First-principles data

Formula; System; Functional; Remark; Vacuum level at the polarization's positive face minus that at its negative face [eV]
a free-standing (101) film of 12 cation layers cut from polar orthorhombic (Pca21) Hf0.5Zr0.5O2; polar axis c, Hf and Zr in alternate planes, 1×2 cell, with 1 × (O²⁻ added on the positive face and O²⁻ taken off on the negative face) per 74 Å² cell; r2SCAN on r2SCAN+rVV10 geometries; not checked against measurements; 0.66
free-standing (011) slab of polar orthorhombic (Pca21) ZrO2 with 10 cation layers; uncapped clean surfaces, c-axis polar; r2SCAN on r2SCAN+rVV10 geometries; "not checked against measurements; it may have no barrier to the lower form; only metastable"; -1.92